Calculated properties

- Ba2Rh2Zn (space group Immm): PET-MAD-S 1.6 (machine-learned potential) wavenumber of the lowest-lying optical phonon at the Brillouin zone centre (negative if imaginary) 57.88 cm-1